Calculated properties

r2SCAN predicts that Ba3ZrTi2O9 in No. 25 (pressurized to 3 GPa) has a unit cell dimension a of 4.056 angstrom, a lattice parameter b of 12.04 angstrom, a length of lattice vector c of 4.117 angstrom, a density of 6.134 g/cm3, an average nearest-neighbor distance of 2.119 angstrom and a shortest Zr nearest-neighbour distance of 2.028 angstrom.